Simulation summary

* an extra Ga atom in organosilicate glass (SiCOH) with one methyl group to three Si, charge +2, Fermi level at mid-gap, mean over cells' lowest sites: PBEsol on r2SCAN geometries (remark: not checked against measurements; the glass is a bond-switching model) solution energy (against bulk Ga) 4.54 eV, solution energy (against a free Ga atom) 1.47 eV
* aqueous cleavage of the Si-B bond of Si(OH)3-BH3⁻ (a cluster model of boron-doped silicon) by OH⁻, 3 further explicit waters, etchant at 1 mol/L, dissociative path: DLPNO-CCSD(T)/CBS//B3LYP-D4 plus ωB97M-V/SMD solvation (remark: this method missed its lab check; continuum solvation is poor at so high a charge) Gibbs energy of the reactant complex relative to the separated reactants (25 °C) 13.4 kJ/mol, Gibbs energy of the first transition state relative to the separated reactants (Si-B breaks and 2 H transfers, 25 °C) 140.3 kJ/mol, Gibbs energy of the intermediate relative to the separated reactants (with the bond broken and nothing in its place, 25 °C) 27.7 kJ/mol, Gibbs energy of the second transition state relative to the separated reactants (Si-O forms, 25 °C) 61.4 kJ/mol, Gibbs energy of the product complex relative to the separated reactants (25 °C) -104.8 kJ/mol
* VO₂Cl₂⁻ (aq), tetrahedral, singlet: ωB97M-V/SMD//B3LYP-D4 with no outer waters Wiberg bond order from V to Cl 0.71, lowest Wiberg bond order from V to oxo 1.82, highest Wiberg bond order from V to oxo 1.83
* silicon-doped InP (F-43m) with a dopant concentration of 7.3×10²⁰ atoms/cm³ (3.7% of the phosphorus replaced), periodic array of neutral dopants, at the undoped r2SCAN+rVV10 lattice, no spin-orbit coupling: r²SCAN (remark: not checked against measurements) Fermi level below the valence band edge (undoped host with as many holes in rigid bands) 0.196 eV, density of states at the Fermi level (undoped host with as many holes in rigid bands) 5.7e+21 per eV per cm³
* gaseous TiI4, name: titanium tetraiodide: CCSD(T)//ωB97X-D3(BJ) vertical ionization energy 9.19 eV
* wurtzite ZnO with Mg on 16.7% of the cation sites, stress-free, one quasi-random Zn40Mg8O48 cell: r²SCAN (remark: not checked against measurements) electromechanical coupling kt² 9.5 %
* monoclinic HfO2 [P21/c], P on Hf's site, charge -1, P relaxed off the site, no free-carrier scattering, 1e20 defects/cm³: r2SCAN + T-matrix and Boltzmann transport (remark: this method missed its lab check on dopants that give free carriers; the defect's scattering is probably a little low; the host's anharmonic force constants fit less well than usual) mean phonon-defect scattering rate from the force-constant change alone (1.5 THz) 3.4 ns⁻¹, mean phonon-defect scattering rate from the force-constant change alone (2 THz) 15 ns⁻¹, mean phonon-defect scattering rate from the force-constant change alone (3 THz) 66 ns⁻¹, mean phonon-defect scattering rate from the force-constant change alone (4 THz) 71 ns⁻¹, mean phonon-defect scattering rate from the force-constant change alone (6 THz) 81 ns⁻¹, mean phonon-defect scattering rate from the force-constant change alone (8 THz) 100 ns⁻¹
* In-Ga-Zn oxide (amorphous, 1:4:1 metal atomic ratio), O atom (bonded to 1 In, 1 Ga and 1 Zn; 2.90 Å from the defect) at an O vacancy holding one H (charge +1; as H on metal; the missing O was bonded to 3 Ga; nearest metals Ga at 1.8 Å, Ga at 2.3 Å, Ga at 2.8 Å, Ga at 3.0 Å and Ga at 3.1 Å): r²SCAN (remark: such values missed their lab check; a learned potential made the glass) quadrupole coupling C_Q of ¹⁷O 5.65 MHz, field-gradient asymmetry η 0.43
* α-La₃Al₁₁, r2SCAN structure, axes a < b < c: r2SCAN + Boltzmann transport with a constant relaxation time (remark: this method missed its lab check on Hall coefficients for a constant mean free path; the mean Hall coefficient's sign depends on the scattering that is assumed) ordinary weak-field Hall coefficient at 295 K (negative if electron-like) (field along a) -2.18 ×10⁻¹⁰ m³/C, ordinary weak-field Hall coefficient at 295 K (negative if electron-like) (field along b) 1.50 ×10⁻¹⁰ m³/C, ordinary weak-field Hall coefficient at 295 K (negative if electron-like) (field along c) 0.920 ×10⁻¹⁰ m³/C, ordinary weak-field Hall coefficient at 295 K (negative if electron-like) (averaged over directions) 0.080 ×10⁻¹⁰ m³/C
* HCOO(a) → CO₂(a) + H(a) on the Ir(211) facet: r2SCAN+rVV10//rev-vdW-DF2 (remark: not checked against measurements) reaction energy (each species adsorbed separately) 0.15 eV
* monolayer GeSe in the SnS structure, at -1% biaxial strain, uniform polarization reversal at fixed lattice, s is the path length over all atoms: r2SCAN+rVV10 (remark: not checked against measurements; the gap closes away from the polar form, so it's sensitive to the k-mesh) energy relative to the start at s = 0.17 Å 43.8 meV per 4-atom cell, energy relative to the start at s = 0.36 Å 236.4 meV per 4-atom cell, energy relative to the start at s = 0.57 Å 367.6 meV per 4-atom cell, energy relative to the start at s = 0.85 Å 238.5 meV per 4-atom cell, energy relative to the start at s = 1.05 Å 222.2 meV per 4-atom cell
* adsorbate-free Mo (110) facet, C atom (bonded to H, O and C, and to Mo of the surface) of intact adsorbed benzaldehyde, coverage 0.89 per nm²: r2SCAN on r2SCAN+rVV10 geometries Bader charge of C (ground state) 0.32 e, Bader charge of C (with the core hole, counting its charge) -0.65 e, adsorbate's gain of Bader electrons with the core hole (which overstates the charge transfer) 0.81
* gaseous InH2(OH), name: dihydrido(hydroxo)indium: ωB97X-D3(BJ) zero-point energy 0.684 eV, lowest harmonic wavenumber 392 cm-1, highest harmonic wavenumber 3907 cm-1
* H₃O⁺-assisted Si–O bond cleavage by HF in the low-k organosilicate cluster model Si(CH₃)₂(OH)-OSi(OH)₃ in aqueous solution, 3 further explicit waters, etchant at 1 mol/L, its parts already together, direct path with no adduct: r2SCAN-D4/SMD//B3LYP-D4 (remark: this method missed its lab check; a lower path may exist) Gibbs energy barrier at 25 °C (largest rise from the reactants or any minimum reached first) 72.3 kJ/mol, log10 of the Eyring rate per bond in s⁻¹ (25 °C, 1 mol/L of preassociated etchant) 0.1
* anatase (TiO₂), point defect Fe(Ti), charge -1, spin 5/2, about D2d symmetry: DD-PBE0 on HSE06 geometries net spin on all the Fe atoms 4.20 electrons, net spin on all the O atoms 0.67 electrons, net spin on all the Ti atoms 0.13 electrons
* bare (0001) face of ruthenium, reaction TaCl5 → TaCl4* + Cl*, 1.01 nm² cell: r2SCAN+rVV10 (remark: not checked against measurements) reaction energy (from the separated reactants to the adsorbed products, with the surface annealed) -4.80 eV